PbGeSe2 (Pmn21); rVV10; computed Eg: 0.36 eV
GaInScN3 (Cm); DFT (LDA) (remark: doubtful: it includes the strain energy of another functional's geometry); formation energy per atom: -0.94 eV per atom
chalcopyrite AgGaSe2 (I-42d), (110) surface, 4.3 Å film; DFT-PBEsol; ionization potential (IP): 5.95 eV
LiNa2 (Cmcm); DFT (LDA) (remark: doubtful: it includes the strain energy of another functional's geometry); mixing energy relative to Na and Li in the P63/mmc structure: 38.40 meV/atom
tetradymite-type Sb2SeTe2 (R-3m), P substituting for Te, under +2% of biaxial strain in the (0001) plane, 25% P; PBE+D3(BJ); computed HOMO-LUMO gap: 0.000 eV
Zn2CdSSe2 (010) (Cm), 6.1 Å film; DFT (LDA); computed smallest direct gap: 1.683 eV
Si9C (Imm2); DFT-PBEsol; volume: 17.7 Å³ per atom
SiC (11-20) (P3m1), 7.7 Å film; DFT-PBE; work function: 4.87 eV [measured: SiC (alpha, P63mc): work function = 4.6 eV (300 K)]
ordered Ge0.75Si0.25O2 (C2), Al-on-Ge substitution (AlGe) (site 2 of 2), 1 in 6; DFT-PBEsol; net magnetic moment of the simulation cell (spin only): 1 μB; maximum local spin moment: 0.150 μB
ordered MoSe1.75S0.25, neutral vacant Mo site (VMo) (next to 6 Se) in a sheet, 36-atom cell; DFT-HSE06 (remark: doubtful); electron affinity: 4.79 eV
Ni3CoHf2Si4 (010) (Cm), 7.4 Å film; DFT-r2SCAN (remark: doubtful: it includes the strain energy of another functional's geometry); γ_surf: 2.44 J/m²
orthorhombic perovskite TaNaO3 (001) (Pnma), 8.2 Å film; DFT-HSE06; electron affinity: 3.48 eV
Mo3NbC2N2 (P3m1), B-on-C substitution (BC) (next to 6 Mo), 1 in 8; r²SCAN+rVV10; substitution energy: 0.34 eV
PtZrS2Se2 (Pm), sheet, 2 layers; DFT (LDA); computed smallest direct gap: 0.745 eV
ordered PtS0.75Se1.25 (P3m1), I-on-S substitution (IS) (site 1 of 3), 1 in 9; DFT-r2SCAN; density of states within about 0.4 eV of the Fermi energy: 0.240 states/eV per atom
Mg3As2 (Pn-3m); DFT-PBE; hole effective mass mh* harmonically averaged over directions: 0.504 m0
zinc-blende Sn0.5Ge0.5 (110), 8.6 Å film, hydrogen-capped; DFT (LDA); electron affinity: 4.02 eV
InScYN3 (Imm2); DFT-PBE; min. optical phonon freq. at Γ (imag. as negative): 113.1 1/cm; ⟨ε∞⟩: 9.567; orientationally averaged refractive index in the long-wavelength limit: 3.093
In3P2As (P3m1), (11-20) surface, 6.2 Å film; HSE06@PBE; computed smallest direct gap: 1.418 eV
ZrHf2ScN (Cmcm); DFT-PBEsol; computed Eg: 0.00 eV
NiPtV (010) (Imm2), 9.1 Å film; RPBE; density of states within about 0.2 eV of the Fermi energy: 1.299 states/eV per atom
TiZrHfN3 (Imm2); DFT-PBE; volume: 11.2 Å³ per atom
Ga4PAs3 (Cm), (010) surface, 8.0 Å film; DFT-PBE; electron affinity: 3.93 eV
Zn3Hg2S4Se (11-20) (R3m), 5.9 Å film; DFT-HSE06; ionization potential (IP): 6.50 eV